First-principles data

Task: estimate the DFT (LDA) result for RuCoAg₂ in P3̄m1 (remark: doubtful: it includes the strain energy of another functional's geometry).
Answer: formation energy from the elements 0.47 eV per atom

Q: What does DFT-HSE06 give for KTlHgSnTe4 in I222?
A: The V/N is 34.5 Å3/atom.

Task: estimate the WC result for the (100) surface of BaAg₂In₂ in P4/nmm (7.2 Å thick film).
Answer: calculated E_g 0.00 eV

Task: estimate the PBEsol+SOC result for the (110) surface of half-Heusler HoNiBi (4.5 Å thick film).
Answer: net spin moment 1.19 μB per atom

Task: estimate the vdW-DF2 result for Pb substituting for Si (9-fold site) in ScRh3Si7 in R-3c (1 in 28).
Answer: near-Fermi-level density of states (DOS, window half-width ≈ 0.4 eV) 0.244 states/eV per atom

Q: What does DFT-HSE06 give for AgGeTaO5 in C2/c?
A: The calculated largest E_g near the Fermi energy is 3.959 eV and the calculated HOMO-LUMO gap is 3.959 eV.

Task: estimate the rev-vdW-DF2 result for Pt substituting for Si in Ti5Si3 in P63/mcm (1 in 12) (remark: doubtful: it includes the strain energy of another functional's geometry).
Answer: substitution energy 0.46 eV

Task: estimate the DFT-PBEsol result for a Ni_Sn center in alpha-SnS (site fraction 1/16) (remark: doubtful: it relaxed to a cell whose proportions differ from the given one's by over 8%).
Answer: substitution energy 1.57 eV